DFT results

Calculations on the Hf<sub>Ta</sub> defect in TaN (space group P-6m2, No. 187) (chemical-potential range limited by precipitation of the pure elements or by vacancies forming spontaneously, without other compounds as competing phases) with RPBE on r2SCAN geometries (remark: not checked against measurements) yield a solution energy of Hf under Ta-rich conditions, relative to bulk Hf of -0.32 eV and a solution energy of Hf under N-rich conditions, relative to bulk Hf of -2.21 eV.
With r²SCAN, we obtain for the Pt<sub>Zr</sub> defect in ZrSi<sub>2</sub> (space group Cmcm, No. 63) (chemical-potential range limited by precipitation of the pure elements or by vacancies forming spontaneously, without other compounds as competing phases) (remark: not checked against measurements) a solution energy of Pt under Zr-rich conditions, relative to bulk Pt of 2.04 eV and a solution energy of Pt under Si-rich conditions, relative to bulk Pt of 0.46 eV.
With PBE0-D3(BJ) on r2SCAN+rVV10 geometries, we obtain for one N2 molecule in a-GeSe<sub>2</sub> (site of lowest insertion energy in one supercell, nearest atom of the unperturbed glass 1.89 Å from its center, tightest contact N–Se 3.34 Å) (remark: not checked against measurements; a learned potential made the glass; counted from a lower form of the glass) an E<sub>sol</sub> (vs. free gas, < 0 if bound) of -0.22 eV.
With r2SCAN+rVV10 on r2SCAN geometries, we obtain for Ti_i in amorphous HfAl<sub>2</sub>O<sub>5</sub> (charge state +2, E<sub>F</sub> at midgap, averaged over the lowest-energy site of each cell) (remark: not checked against measurements; a learned potential made the glass; the glass settled further in some cells) a solution energy referenced to bulk Ti of -1.55 eV and an insertion energy relative to an isolated Ti atom of -6.43 eV.
Calculations on the Pd<sub>i</sub> defect in MoP (space group P-6m2, No. 187) with optB86b-vdW on r2SCAN geometries (remark: not checked against measurements) yield a solution energy of Pd relative to bulk Pd of 5.00 eV.
With RPBE on r2SCAN geometries, we obtain for the Mo<sub>i</sub> defect in Ta<sub>4</sub>N<sub>3</sub> (space group I4/mmm, No. 139) (vacancy-ordered rock-salt structure) (remark: not checked against measurements) a solution energy of Mo relative to bulk Mo of 7.89 eV.
Calculations on the Sn<sub>N</sub> defect in Nb<sub>2</sub>N (space group P-31m, No. 162) (lowest-energy inequivalent site) with RPBE on r2SCAN geometries (remark: not checked against measurements) yield a solution energy of Sn relative to bulk Sn and N<sub>2</sub> of 8.34 eV.
With PBEsol on r2SCAN geometries, we obtain for the Rh<sub>Pt</sub> defect in Al<sub>2</sub>Pt (space group Fm-3m, No. 225) (chemical-potential range limited by precipitation of the pure elements or by vacancies forming spontaneously, without other compounds as competing phases) (remark: not checked against measurements) a solution energy of Rh under Pt-rich conditions, relative to bulk Rh of 0.73 eV and a solution energy of Rh under Al-rich conditions, relative to bulk Rh of -1.87 eV.